1. Ge3SnSeTe3 [P4/mmm, no. 123]: HSE06 frequency of the lowest Γ-point optical mode (negative values denote imaginary frequencies) -122.9 cm-1
2. CdMg2S2Se [Cmc21]: r2SCAN E_form -1.34 eV per atom